HSE06 on r2SCAN geometries run on a-InGaZnO4 (low density, 5.24 g/cc), Ga atom (bonded to 4 O; 3.94 Å from the defect) at interstitial H (charge -1; as H on metal; nearest metals In at 1.8 Å, In at 2.9 Å, Zn at 3.3 Å, In at 3.4 Å and Zn at 3.5 Å) (remark: such values missed their lab check; a learned potential made the glass; usually not the lowest form at this charge) finished: quadrupole coupling C_Q of ⁷¹Ga = 15.0 MHz
LDA run on Zn-doped rocksalt Al0.75Sc0.25N with 12.5% cation substitution and charge-compensating vacancies on 4.17% of the nitrogen sites, σ = 0, single SQS configuration, Al30Sc12Zn6N46 (remark: not checked against measurements) finished: lattice constant a = 4.169 Å